DFT results

Compound, Symmetry, Method, Result
KGaC₂O₆, "R3̄, #148", r2SCAN shifted to the HSE06 gap, photon energy at which the direct absorption coefficient reaches 1 μm⁻¹ 6.66 eV; computed energy difference ΔE (absorption onset minus band gap) 0.75 eV; photon energy at which the direct absorption coefficient reaches 10 μm⁻¹ 6.95 eV; direct absorption coefficient at 589 nm 0.00 per μm; ideal PCE at 0.5 μm absorber thickness (direct transitions only) 0.0 %
IrMnCrV, "F4̄3m, #216", DFT (r2SCAN), "CIELAB lightness 81; colour parameter a* -1; CIELAB b* (+ yellow, − blue) 1; CIELAB chroma C* 1"
AlGaPd, "I4mm, #107", DFT (r2SCAN), enthalpy of formation -0.50 eV per atom
CsBaAsSe4, P21/m, r2SCAN+rVV10, average Bader charge of Cs 0.82 e; average Bader charge of Ba 1.47 e; average Bader charge of As 0.65 e; average Bader charge of Se -0.73 e
Te₇O₆F₃₀, "P1̄, #2", r2SCAN+rVV10, enthalpy of formation -2.00 eV per atom
ordered Ba₀.₂₅Sr₁.₇₅CuCoO₆, "Cm, #8", r2SCAN+U, Co–O nearest-neighbor distance 1.83 Å; Cu–O nearest-neighbor distance 1.90 Å; Sr–O nearest-neighbor distance 2.63 Å; Ba–O nearest-neighbor distance 2.76 Å
SnInPd₆, "P4/mmm, #123", DFT (r2SCAN), average volume per atom 16.0 Å³/atom
PdCu7, Fm-3m, DFT (r2SCAN), enthalpy of formation -0.04 eV per atom